Compound, Symmetry, Case, Method, Remark, Result
luzonite Ga0.75Al0.25As, -, "interstitial F, ordered alloy", DFT-HSE06, a lower state may be missing; this method missed its lab check, most positive thermodynamically stable charge state 1 e; q_min (lowest stable charge state) -1 e
AlSb, F-43m, Ir-for-Al substitution, DD-RSH-CAM, a charge may not be stable, most positive thermodynamically stable charge state 2 e
tetragonal TiBaO3, P4mm, interstitial Mn, DD-RSH-CAM, the perfect host is probably unstable at 0 K; a lower state may be missing; a further charge may be stable; this method missed its lab check, most positive thermodynamically stable charge state 3 e; q_min (lowest stable charge state) 0.00 e
2H-MoSe2, P6_3/mmc, Pb-for-Mo substitution, r2SCAN+rVV10 with HSE06 band edges, a further charge may be stable; a charge may not be stable, most positive thermodynamically stable charge state 1 e
Ta3N5, Cmcm, "vanadium-for-Ta substitution, 8f position, CN = 6 (N), average neighbour distance 2.09 Å", DFT-HSE06, a further charge may be stable; this method missed its lab check, most positive thermodynamically stable charge state 4 e; q_min (lowest stable charge state) -2 e
ordered AlSb0.75As0.25, P-43m, "interstitial Zn, ordered alloy", DD-RSH-CAM, a further charge may be stable; a charge may not be stable; a lower state may be missing; this method missed its lab check, most positive thermodynamically stable charge state 2 e
stibnite Sb2S3, Pnma, "F on S's site, on the 4c site with 3 Sb neighbours at a mean 2.75 Å", DD-RSH-CAM, a further charge may be stable; this method missed its lab check, most positive thermodynamically stable charge state 1 e; q_min (lowest stable charge state) -1 e
ordered Mg0.5Zn0.5Se, P-4m2, "Sb-for-Zn substitution, ordered alloy", DD-RSH-CAM, -, most positive thermodynamically stable charge state 3 e; q_min (lowest stable charge state) -1 e
rhombohedral YOF, R-3m, Pt on Y's site, r2SCAN with HSE06 band edges, a further charge may be stable; the carriers may be the host's own; a charge may not be stable, most positive thermodynamically stable charge state 3 e
InAlP2, P-4m2, Ta on Al's site, r2SCAN with HSE06 band edges, -, most positive thermodynamically stable charge state 2 e